Calculated properties

- gaseous WO2(NH2)2, name: diamidodioxotungsten: ωB97X-D3(BJ) E<sub>ZPE</sub> 1.566 eV
- Au(001)/P4mm-BaTiO<sub>3</sub>(001)/Au(001) junction in short circuit, 16 cation planes thick, ending in TiO2 below and BaO above, fcc Au strained to fit the film, abrupt single-domain model, polarized toward the top interface, reached by spontaneous reversal from the opposite polarity, planes counted from the interface that the polarization points away from: r2SCAN+rVV10 (remark: not checked against measurements) polar cation–anion off-centring along the film normal in cation layer 7 0.15 Å, polar cation–anion off-centring along the film normal in cation layer 8 0.13 Å, polar cation–anion off-centring along the film normal in cation layer 9 0.15 Å, polar cation–anion off-centring along the film normal in cation layer 10 0.13 Å, polar cation–anion off-centring along the film normal in cation layer 11 0.15 Å, polar cation–anion off-centring along the film normal in cation layer 12 0.13 Å
- solid Ni(C14H23)2 (C14H23 has SMILES CC(C)c1cc(C(C)C)c(C(C)C)[cH-]1), molecular crystal, space group P-1, 1 formula unit per primitive cell: r2SCAN+rVV10//rev-vdW-DF2 (remark: the same calculation in rev-vdW-DF2 missed its lab check on differences between like compounds; melting and decomposition are ignored) decimal logarithm of the saturated vapour pressure in Pa at 25 °C -8.3, decimal logarithm of the saturated vapour pressure in Pa at 175 °C 0.4, decimal logarithm of the saturated vapour pressure in Pa at 225 °C 2.1, decimal logarithm of the saturated vapour pressure in Pa at 275 °C 3.5, equilibrium sublimation temperature at p = 1 Torr 498 K
- tetragonal (P42/nmc) HfO<sub>2</sub> co-doped with 12.5 at.% Gd and 12.5 at.% Ta (cation basis), stress-free, one quasi-random Hf24Gd4Ta4O64 cell: DFT (PBEsol) (remark: the same calculation in r2SCAN+rVV10 missed its lab check) energy relative to the polar orthorhombic Pca2_1 phase 10.3 meV per formula unit